First-principles data

| Formula | Theory | Largest local spin moment inside an integration sphere [Bohr magnetons] | Splitting between spin-up and spin-down bands averaged over the top 1 eV of filled states [eV] | Average spin splitting in the lowest 1 eV of unoccupied states [eV] | ΔE (lowest non-altermagnetic order minus lowest altermagnetic order) [meV per magnetic atom] |
|---|---|---|---|---|---|
| cubic Ni$_3$B$_7$O$_{13}$I boracite | r²SCAN+U | 1.69 | 0.009 | 0.00 | 1.0 |